NiAl (Pm-3m), Cu migration by the vacancy mechanism, on Al's site, paired with a vacancy of Al, rich limits set by the pure elements or spontaneous vacancies, ignoring other compounds by r2SCAN meta-GGA (remark: this method missed its lab check; diffusion in real samples may be far faster) => Ni-rich activation energy for diffusion via equilibrium vacancies 3.30 eV, Al-rich activation energy for diffusion via equilibrium vacancies 4.36 eV